DFT results

* GaTeI (space group Pnnm): a calculation of effective masses (r²SCAN on HSE06+D3's structure, without spin-orbit coupling) direction-averaged hole mass 0.86 m₀, electron effective mass for density of states calculations 1.00 m₀, effective electron mass mn* in the direction of lowest mass 0.27 m₀, effective electron mass mn* in the direction of largest mass 1.26 m₀, interband spacing to the next-higher band at the electron band edge 0.21 eV, hole DOS mass 1.55 m₀
* SnLi2TeO6 (space group R3): r²SCAN, averaged at 300 K direction-averaged hole mass 4.02 m₀
* Mn2BaP2 (space group I4/mmm): r²SCAN, averaged at 300 K direction-averaged hole mass 1.13 m₀
* Sn2SeS (space group Pmn21): a calculation of effective masses (r²SCAN on HSE06+D3's structure, without spin-orbit coupling) direction-averaged hole mass 0.22 m₀, electron effective mass for density of states calculations 0.57 m₀, effective electron mass mn* in the direction of lowest mass 0.09 m₀, effective electron mass mn* in the direction of largest mass 0.56 m₀, interband spacing to the next-higher band at the electron band edge 2.20 eV, hole DOS mass 0.60 m₀
* Si7PH7 (space group P1): r²SCAN+rVV10, averaged at 300 K direction-averaged hole mass 0.42 m₀
* SrAg2GeS4 (space group I222): r²SCAN, averaged at 300 K direction-averaged hole mass 0.46 m₀
* LiBaBi (space group P63/mmc): r²SCAN+rVV10, averaged at 300 K direction-averaged hole mass 0.36 m₀
* Cs2AgAuBr6 (space group I4/mmm): r²SCAN+rVV10, averaged at 300 K direction-averaged hole mass 0.34 m₀
* Cd2GeO4 (space group I4/mmm): a calculation of effective masses (r²SCAN on HSE06's structure, without spin-orbit coupling) direction-averaged hole mass 3.04 m₀, electron effective mass for density of states calculations 0.20 m₀, effective electron mass mn* in the direction of lowest mass 0.20 m₀, effective electron mass mn* in the direction of largest mass 0.21 m₀, interband spacing to the next-higher band at the electron band edge 3.18 eV, hole DOS mass 14.52 m₀; vs experiment: Cd2GeO4 (amorphous): electron mass 0.33 m_e
* BiLi2SeBr3 (space group P3m1): r²SCAN+D4, averaged at 300 K direction-averaged hole mass 2.63 m₀
* orthorhombic SiSe2 (space group Ibam): r²SCAN+rVV10, averaged at 300 K direction-averaged hole mass 1.50 m₀
* Mg2RuH6 (space group Fm-3m): r²SCAN, averaged at 300 K direction-averaged hole mass 8.69 m₀